DFT results

Calculations on an O atom (bonded to 1 Ga and 3 Zn; 3.96 Å from the defect) at an O vacancy holding one H (charge -1; as H on metal; the missing O was bonded to 3 In and 1 Ga; nearest metals In at 1.6 Å, In at 1.8 Å, In at 2.2 Å, Zn at 3.5 Å and Ga at 3.6 Å) in amorphous InGaZnO4 with r²SCAN (remark: not checked against measurements; a learned potential made the glass; metals trap two of the electrons, and in HSE06 such forms are almost never as stable as charge +1; without the cell's charged background, about 0.2 eV higher per unit of positive charge; with the core hole its sign may differ) yield an initial-state chemical shift of the O 1s binding energy from its mean in the defect-free film of 0.01 eV and an initial-state O 1s core-level binding energy shift relative to the same atom in the defect-free structure of -0.07 eV.
With r²SCAN, we obtain for copper replacing aluminum in α-Al$_{2}$O$_{3}$ (No. 167) (charge state -2) an O Bader charge (mean of 3 atoms, 1.9 Å from defect centre) of -1.61 e, an O Bader charge (mean of 3 atoms, 2.5 Å from defect centre) of -1.66 e, an Al Bader charge (mean of 3 atoms, 2.9 Å from defect centre) of 2.52 e, an O Bader charge (mean of 3 atoms, 3.0 Å from defect centre) of -1.69 e, an Al Bader charge (mean of 4 atoms, 3.0 Å from defect centre) of 2.52 e and a q$_{Bader}$(O) for one atom 4.2 Å from the defect center of -1.68 e.
With transition-state theory on RPBE//r²SCAN+rVV10, we obtain for the reaction O-GaEt2* + NH3 → O-GaEt(NH2)* + C2H6 (co-reactant's ligand exchange; following O-H* + GaEt3 → O-GaEt2* + C2H6; the grafted Ga is bonded to one O and one OH of the surface) on hydroxylated α-cristobalite SiO$_{2}$(101) with 4.9 single silanols per nm² (periodic surface cell, 1.63 nm²) (remark: r2SCAN+rVV10 missed its lab check on barriers) a log10(k/s⁻¹) from the adsorbed state at 400 °C of 2.7.
Calculations on the reaction 7/2 IrSi(s) + Ir(acac)(CO)2(g) → 3/2 Ir3Si(s) + 2 SiO2(s) + 21/4 C(s) + 7/4 CH4(g) (acac: acetylacetonate) with r²SCAN+rVV10//rev-vdW-DF2 (remark: this method missed its lab check, putting depositions too far uphill) yield a ΔE$_{rxn}$ (electronic) of -10.62 eV, a Δ$_{r}$G at 200 °C, p$_{i}$ = 1 bar for every gas of -10.26 eV, a Δ$_{r}$G at 300 °C, p$_{i}$ = 1 bar for every gas of -10.17 eV and a Δ$_{r}$G at 400 °C, p$_{i}$ = 1 bar for every gas of -10.08 eV.